Relaxed structures from a DFT study of tricarbonyl(2,3-dimethylbutadiene)ruthenium adsorbed on amorphous Si2N2O with 1.7 NH2, 3.4 OH and 3.4 NH per nm²

They can include metastable forms and reference structures, such as a clean host or a free molecule. Learned potentials proposed many of the starting structures, and made any amorphous part.

A slab (C9H34N38O21RuSi35), relaxed in r2SCAN+rVV10 with the first 43 atoms held:
138
Lattice="10.922 0 0 0.0679 10.7905 0 0 0 33" pbc="T T F"
H 0.708 9.594 5
H 10.115 7.177 5.79
N 0.896 10.101 5.853
H 7.609 5.787 5.981
H 4.85 7.588 6.139
H 3.106 3.447 6.18
H 0.412 4.178 6.151
H 6.426 8.573 6.28
H 3.903 5.499 6.486
H 7.761 3.693 6.649
O 9.733 1.228 6.785
H 4.053 0.94 6.923
N 7.094 8.241 6.956
Si 10.594 10.637 6.956
N 2.712 3.195 7.079
Si 4.576 6.609 7.206
Si 7.427 6.565 7.23
Si 10.137 7.73 7.165
N 9.49 9.339 7.226
N 7.232 0.273 7.261
Si 1.631 9.395 7.302
H 3.095 9.39 7.338
N 7.762 3.068 7.436
Si 1.142 3.917 7.402
H 6.286 0.528 7.525
Si 8.35 1.5 7.583
N 0.922 7.84 7.628
Si 3.59 1.934 7.909
Si 7.85 9.495 7.861
N 6.018 6.035 8.082
N 8.939 6.819 8.06
N 0.775 10.541 8.269
N 3.588 7.161 8.469
O 0.424 2.97 8.571
N 1.164 5.246 8.554
Si 1.85 6.815 8.665
O 4.874 2.335 8.835
O 2.588 1.441 9.069
Si 8.107 3.356 9.133
N 8.503 1.684 9.304
N 9.365 4.446 9.44
Si 9.002 6.091 9.548
Si 0.161 4.258 9.594
Si 1.457 0.443 9.607
N 7.651 9.659 9.616
Si 6.161 5.466 9.729
N 6.685 3.829 9.955
Si 3.835 7.181 10.186
Si 7.764 0.538 10.257
Si 5.566 2.564 10.292
O 10.337 6.605 10.29
N 2.103 7.258 10.346
O 2.45 10.038 10.265
N 7.522 6.312 10.382
O 4.796 5.895 10.5
N 0.431 1.043 10.885
N 6.267 1.11 10.975
O 4.39 8.388 11.128
Si 1.804 8.785 11.06
N 0.132 9.11 11.064
O 4.596 3.359 11.303
N 0.424 4.016 11.323
Si 7.955 9.217 11.333
Si 10.422 7.643 11.547
N 8.798 10.734 11.538
Si 10.465 10.615 11.676
Si 0.836 2.413 11.872
Si 7.997 6.418 12.023
N 8.824 7.917 11.972
N 2.452 2.219 12.338
N 6.642 9.347 12.447
Si 5.931 0.195 12.474
Si 3.68 3.365 12.607
Si 3.984 8.987 12.648
Si 10.743 5.077 12.699
N 8.983 5.159 12.744
N 0.366 6.744 12.696
N 2.305 8.694 12.71
N 4.317 10.69 12.77
O 3.164 4.807 13.107
O 10.904 2.146 13.27
N 6.866 6.452 13.277
O 10.73 10.466 13.303
Si 3.249 1.129 13.438
O 6.608 1.046 13.706
Si 6.434 8.09 13.716
Si 1.379 7.676 13.762
N 4.365 2.431 13.899
O 6.748 3.774 13.926
N 4.759 8.184 13.922
Si 7.723 5.074 13.982
Si 0.331 0.872 14.233
N 0.585 4.583 14.158
H 4.236 7.401 14.307
Si 6.015 2.393 14.407
N 2.011 0.682 14.535
H 0.328 3.676 14.516
Si 2.231 5.008 14.461
H 10.798 9.105 14.497
N 2.355 6.675 14.751
O 0.495 8.472 14.889
O 7.284 8.471 15.063
H 2.294 10.782 15.245
H 7.793 7.733 15.424
H 3.358 3.404 15.453
N 8.376 5.348 15.531
H 9.384 5.432 15.577
H 9.537 0.886 15.651
O 10.498 0.944 15.664
O 2.77 4.131 15.72
H 2.369 6.966 15.721
N 6.315 2.271 16.081
O 5.294 5.846 16.238
O 4.604 10.42 16.204
H 8.026 4.829 16.322
H 6.056 1.407 16.534
H 6.054 3.054 16.663
C 4.88 6.682 16.91
C 4.541 9.482 16.866
H 1.07 9.142 17.07
H 0.848 7.067 17.214
H 1.742 5.594 17.661
H 1.757 10.581 17.843
C 1.312 6.523 18.037
C 1.355 9.583 18.024
Ru 4.342 8.056 18.12
H 0.44 9.714 18.612
H 0.513 6.249 18.734
C 2.334 7.329 18.782
C 2.33 8.754 18.805
C 6.043 8.185 18.974
H 3.473 5.614 19.396
C 3.38 6.685 19.537
O 7.042 8.283 19.525
H 3.452 10.454 19.491
C 3.358 9.378 19.589
H 3.593 7.013 20.548
H 3.593 9.001 20.577

A slab (C9H34N38O21RuSi35), relaxed in r2SCAN+rVV10 with the first 43 atoms held:
138
Lattice="10.922 0 0 0.0679 10.7905 0 0 0 33" pbc="T T F"
H 0.708 9.594 5
H 10.115 7.177 5.79
N 0.896 10.101 5.853
H 7.609 5.787 5.981
H 4.85 7.588 6.139
H 3.106 3.447 6.18
H 0.412 4.178 6.151
H 6.426 8.573 6.28
H 3.903 5.499 6.486
H 7.761 3.693 6.649
O 9.733 1.228 6.785
H 4.053 0.94 6.923
N 7.094 8.241 6.956
Si 10.594 10.637 6.956
N 2.712 3.195 7.079
Si 4.576 6.609 7.206
Si 7.427 6.565 7.23
Si 10.137 7.73 7.165
N 9.49 9.339 7.226
N 7.232 0.273 7.261
Si 1.631 9.395 7.302
H 3.095 9.39 7.338
N 7.762 3.068 7.436
Si 1.142 3.917 7.402
H 6.286 0.528 7.525
Si 8.35 1.5 7.583
N 0.922 7.84 7.628
Si 3.59 1.934 7.909
Si 7.85 9.495 7.861
N 6.018 6.035 8.082
N 8.939 6.819 8.06
N 0.775 10.541 8.269
N 3.588 7.161 8.469
O 0.424 2.97 8.571
N 1.164 5.246 8.554
Si 1.85 6.815 8.665
O 4.874 2.335 8.835
O 2.588 1.441 9.069
Si 8.107 3.356 9.133
N 8.503 1.684 9.304
N 9.365 4.446 9.44
Si 9.002 6.091 9.548
Si 0.161 4.258 9.594
Si 1.458 0.441 9.607
N 7.654 9.662 9.612
Si 6.164 5.469 9.731
N 6.686 3.83 9.954
Si 3.833 7.176 10.185
Si 7.767 0.54 10.259
Si 5.567 2.567 10.29
O 10.339 6.608 10.286
N 2.102 7.256 10.346
O 2.452 10.036 10.263
N 7.523 6.312 10.394
O 4.797 5.893 10.501
N 0.435 1.041 10.889
N 6.27 1.114 10.979
O 4.387 8.381 11.127
Si 1.806 8.783 11.06
N 0.135 9.111 11.069
O 4.591 3.361 11.295
N 0.428 4.017 11.319
Si 7.961 9.21 11.319
Si 10.428 7.641 11.546
N 8.799 10.73 11.539
Si 10.467 10.614 11.681
Si 0.84 2.418 11.87
Si 8.014 6.415 12.037
N 8.831 7.919 11.971
N 2.455 2.221 12.343
N 6.632 9.332 12.413
Si 5.922 0.177 12.457
Si 3.689 3.361 12.609
Si 3.982 8.975 12.646
Si 10.746 5.073 12.705
N 8.99 5.151 12.741
N 0.369 6.741 12.696
N 2.305 8.687 12.711
N 4.311 10.678 12.758
O 3.194 4.806 13.12
O 10.903 2.145 13.264
N 6.903 6.461 13.32
O 10.722 10.469 13.313
Si 3.254 1.121 13.431
O 6.601 0.976 13.731
Si 6.439 8.094 13.702
O 6.811 3.698 13.799
Si 1.38 7.668 13.764
N 4.387 2.41 13.883
N 4.763 8.174 13.919
Si 7.718 5.042 13.982
N 0.612 4.569 14.14
Si 0.338 0.878 14.229
H 4.241 7.395 14.313
Si 6.042 2.376 14.37
N 2.017 0.67 14.528
Si 2.244 5.002 14.464
H 10.799 9.096 14.5
H 0.321 3.699 14.555
N 2.361 6.672 14.754
O 0.508 8.475 14.893
O 7.332 8.509 15.015
H 7.328 9.452 15.207
H 2.29 10.742 15.213
H 3.382 3.417 15.487
H 9.546 1.019 15.642
N 8.179 5.16 15.601
O 10.507 0.978 15.663
O 2.768 4.128 15.731
H 2.342 6.956 15.726
H 8.722 5.959 15.896
N 6.382 2.355 16.044
H 8.434 4.327 16.11
O 4.707 10.518 16.189
O 5.139 5.966 16.302
H 6.311 3.243 16.523
H 5.969 1.625 16.605
C 4.568 9.617 16.894
C 4.795 6.825 16.976
H 1.045 9.287 17.051
H 0.848 7.221 17.211
H 1.726 5.759 17.723
H 1.734 10.747 17.785
C 1.323 9.758 17.993
C 1.286 6.699 18.061
Ru 4.302 8.236 18.174
H 0.403 9.915 18.566
H 0.465 6.44 18.74
C 2.287 7.521 18.816
C 2.283 8.947 18.81
C 5.991 8.329 19.059
H 3.413 5.819 19.488
H 3.391 10.66 19.481
C 3.316 6.893 19.605
O 6.98 8.404 19.63
C 3.298 9.587 19.599
H 3.516 7.244 20.611
H 3.513 9.232 20.599
